First-principles data

## Zn<sub>4</sub>OF<sub>6</sub> (P6<sub>3</sub>mc)
r²SCAN results
conduction-band effective mass: 0.38 m_e

## AgScSeS (R3m)
r²SCAN results
conduction-band effective mass: 0.78 m_e

## Sr<sub>2</sub>LuUO<sub>6</sub> (Fm-3m)
r2SCAN+U results
conduction-band effective mass: 4.60 m_e

## Cs<sub>2</sub>NaCaBr<sub>5</sub> (Cmc2<sub>1</sub>)
r2SCAN+rVV10 results
conduction-band effective mass: 0.44 m_e

## Ba<sub>3</sub>H<sub>5</sub>Br (Cmcm)
r²SCAN results
conduction-band effective mass: 0.63 m_e

## RbLiDy<sub>2</sub>O<sub>4</sub> (Cmcm)
r²SCAN results
conduction-band effective mass: 0.74 m_e

## dimagnesium silicate (Mg<sub>2</sub>SiO<sub>4</sub>) (Cmc2<sub>1</sub>)
r²SCAN results
conduction-band effective mass: 0.39 m_e

## FeTiTe (F-43m)
r²SCAN results
conduction-band effective mass: 0.74 m_e

## C<sub>7</sub>H<sub>5</sub>BrO<sub>2</sub> (P2<sub>1</sub>/c)
r2SCAN+rVV10 results
conduction-band effective mass: 8.70 m_e

## Rb<sub>2</sub>MnBr<sub>5</sub> (I4mm)
r2SCAN+U+rVV10 results
conduction-band effective mass: 2.60 m_e

## Ti<sub>2</sub>O(PO<sub>4</sub>)<sub>2</sub> (C2/m)
r²SCAN results
conduction-band effective mass: 5.00 m_e

## zinc fluoroberyllate (ZnBeF<sub>4</sub>) (I-4)
r²SCAN results
conduction-band effective mass: 0.73 m_e

## C18H6S3 (P21)
r2SCAN+rVV10 results
conduction-band effective mass: 10.00 m_e

## RaCuP2O7 (P-1)
r²SCAN results
conduction-band effective mass: 25.00 m_e

## BaSbO<sub>2</sub>F (Cmcm)
r²SCAN results
conduction-band effective mass: 0.91 m_e

## Tb2GeB2O8 (Pbcn)
r²SCAN results
conduction-band effective mass: 0.70 m_e

## CrSnO4 (C2/m)
r2SCAN+U results
conduction-band effective mass: 1.50 m_e

## RbGdMgTe<sub>3</sub> (Cmcm)
r2SCAN+rVV10 results
conduction-band effective mass: 25.00 m_e

## RhSnTe (P2<sub>1</sub>/c)
r²SCAN results
conduction-band effective mass: 0.37 m_e

## C<sub>12</sub>H<sub>14</sub>N<sub>2</sub>O<sub>5</sub> (P-1)
r2SCAN+rVV10 results
conduction-band effective mass: 11.00 m_e

## MnTeS (F-43m)
r²SCAN results
conduction-band effective mass: 1.10 m_e

## Mn<sub>3</sub>Cr<sub>2</sub>Sn(PO<sub>4</sub>)<sub>6</sub> (P1)
r2SCAN+U results
conduction-band effective mass: 6.80 m_e

## Fr<sub>3</sub>La(AsO<sub>4</sub>)<sub>2</sub> (P-3m1)
r²SCAN results
conduction-band effective mass: 0.40 m_e

## FeTi<sub>2</sub>(PO<sub>4</sub>)<sub>3</sub> (R-3c)
r2SCAN+U results
conduction-band effective mass: 24.00 m_e

## RbBiCuBr6 (P1)
r2SCAN+rVV10 results
conduction-band effective mass: 22.00 m_e

## Bi<sub>2</sub>VSe<sub>4</sub> (C2/m)
r2SCAN+rVV10 results
conduction-band effective mass: 0.37 m_e

## La<sub>2</sub>MgHfO<sub>6</sub> (R-3)
r²SCAN results
conduction-band effective mass: 3.90 m_e

## CsYO2 (P63/mmc)
r²SCAN results
conduction-band effective mass: 0.48 m_e

## C<sub>4</sub>H<sub>8</sub>CdO<sub>6</sub> (P2<sub>1</sub>/c)
r2SCAN+rVV10 results
conduction-band effective mass: 0.94 m_e

## LuCuOS (P4/nmm)
r²SCAN results
conduction-band effective mass: 0.32 m_e

## ZnTiSb2O6 (P1)
r²SCAN results
conduction-band effective mass: 2.20 m_e

## La<sub>3</sub>In<sub>5</sub>O<sub>12</sub> (Ia-3d)
r²SCAN results
conduction-band effective mass: 0.34 m_e